Compound; Case; Theory; Remark; Result
clean Mo(110); "reaction [C6H17N2Si]* + Mo(NtBu)2(NMe2)2 → NMe2* + [C6H17N2Si]Mo(NtBu)2(NMe2)* (Mo(NtBu)2(NMe2)2 = bis(tert-butylimido)bis(dimethylamido)molybdenum) at a full inhibitor layer of bis(dimethylamino)dimethylsilane (bound by SiMe2(NMe2)2 → SiC6H17N2* + ½ H2; 2.0 per nm²), 1.54 nm² periodic slab model"; r²SCAN+rVV10; "not checked against measurements; a higher saddle may lie on the way; from a constrained structure, not a true saddle"; "transition-state energy (relative to the separated reactants) 2.57 eV; activation barrier (from the adsorbed state) 3.34 eV"
a-InGaZnO₄ (low density, 4.75 g/cc); "Ga atom (bonded to 4 O; 3.68 Å from the defect) at an O vacancy holding one H (charge +1; as H on metal; the missing O was bonded to 3 In; nearest metals In at 2.2 Å, In at 2.2 Å, In at 3.0 Å, Zn at 3.2 Å and In at 3.7 Å)"; DFT-r2SCAN; "not checked against measurements; a learned potential made the glass; without the cell's charged background, about 0.2 eV higher per unit of positive charge; with the core hole its sign may differ"; "initial-state Ga 1s binding-energy shift (relative to its element's mean in the defect-free film) 0.16 eV; initial-state Ga 1s binding-energy shift (relative to the same atom without the defect) 0.13 eV"
gaseous MgCpH; name: (cyclopentadienyl)hydridomagnesium; CCSD(T)//ωB97X-D3(BJ); not checked against measurements; "vertical ionization energy 9.02 eV; adiabatic ionization energy 8.55 eV"
bare monoclinic ZrO2(-111); "etch step *OH + *OH → *O + H2O(g) (H2O forming from OH and a neighbouring OH; once the site has reacted with 2 HBr), 1.33 nm² cell"; RPBE//r²SCAN+rVV10; "not checked against measurements; other bonds change too; the initial surface may have a lower form"; reaction energy (to the separated products, at the best site found) 0.80 eV